Task: estimate the DFT-PBEsol result for the band of the O-H stretch of OH bonded to Hf (one mode per cell) at the reacting site before the step O-HfCl2(OH)* + H2O → O-HfCl(OH)2* + HCl (earlier: HfCl4 binds at O-H and loses Cl as HCl, then H2O replaces the grafted group's Cl with OH, releasing HCl) on (101) surface of α-cristobalite SiO2 with 4.9 Q³ silanols/nm² (1.6 nm² cell).
Answer: avg. bond length (stretching bonds) 0.973 Å